Calculated properties

AlCs2GaS4 (C2) / DFT (PBE) / net spin moment: 0.0 μB/atom
CoHMnO4 (P21) / r2SCAN meta-GGA / net spin moment: 0.0 μB/atom
tantalum disilicide (TaSi2) (Cmcm) / r2SCAN+rVV10 / net spin moment: 0.0 μB/atom
AgF6Pd (P-1) / r2SCAN meta-GGA / net spin moment: 0.0 μB/atom
Rb3Y2Cl9 (P321) / r2SCAN+rVV10 / net spin moment: 0.0 μB/atom
MnO6Pa2 (P-3m1) / r2SCAN+U / net spin moment: 0.0 μB/atom
B2C8HgN8 (P-3m1) / r2SCAN+rVV10 / net spin moment: 0.0 μB/atom
TlOCN (Ima2) / r2SCAN meta-GGA / net spin moment: 0.0 μB/atom